Calculated properties

According to DFT-PBEsol, the band of the bend of OH bonded to Si (the lower in wavenumber of 2 such; one mode per cell) at the reacting site before the step Mo(CO)6 → Mo(CO)5* + CO on α-cristobalite SiO2(101) with 4.9 single silanols per nm² (1.6 nm² cell) (remark: such values missed their lab check in r2SCAN+rVV10) has a harmonic wavenumber of 921 cm-1. At the DFT-r2SCAN level, AlRu (space group Pm-3m, #221) (pure shear stress on the (112) plane in the [-1-11] direction) shows a true shear stress (at 1.4% shear strain) of 1.43 GPa, a true shear stress (at 3.5% shear strain) of 3.54 GPa, a true shear stress (at 7% shear strain) of 6.92 GPa, a true shear stress (at 10.5% shear strain) of 10.1 GPa, a true shear stress (at 14% shear strain) of 12.9 GPa and a true shear stress (at 17.5% shear strain) of 15.3 GPa.